First-principles data

## MnPSe3 (R-3, rhombohedral), at 2 GPa
rev-vdW-DF2 results
volume change: -6.055 %

## ordered Si1.5Sn0.5C (P3m1, trigonal), at 4 GPa
rev-vdW-DF2 results
volume change: -5.615 %

## PbIn2ZrO6 (R32, rhombohedral), at 4.5 GPa
r²SCAN results
volume change: -3.102 %

## theta-TaN (P-6m2, hexagonal), at 6 GPa
PBEsol results
volume change: -1.584 %

## CuInO2 (P4mm, tetragonal), at 16 GPa
PBE results
volume change: -16.26 %

## In2AlP2As (P3m1, trigonal), at 2 GPa
PBE results
volume change: -2.971 %

## KSn2Cl5 (I4/mcm, tetragonal), at 1 GPa
PBE results
volume change: -7.021 %

## PbCdTe2 (P-6m2, hexagonal), at 3 GPa
rev-vdW-DF2 results
volume change: -11.60 %

## alpha-Ti, at 8 GPa
PBEsol results
volume change: -5.886 %

## RuCoSi4 (R-3m, rhombohedral), at 3 GPa
r²SCAN results
volume change: -1.524 %

## Sb (Pm-3m, cubic), at 4.5 GPa
r²SCAN results
remark: doubtful: the k-mesh, or the interpolation on it, may be too coarse
volume change: -7.129 %

## HfSe2 (P42/nmc, tetragonal), at 2 GPa
PBE results
volume change: -2.388 %

## VCoB2 (I-4m2, tetragonal), at 2.5 GPa
PBEsol results
volume change: -0.814 %

## Sr2TiSnO6 (P4/mmm), at 3 GPa
PBEsol results
volume change: -1.679 %

## ilmenite-type MnSnO3 (R-3, rhombohedral), at 6 GPa
PBEsol results
volume change: -3.565 %

## Cd2LaTaN4 (I-4m2, tetragonal), at 12 GPa
PBEsol results
volume change: -6.811 %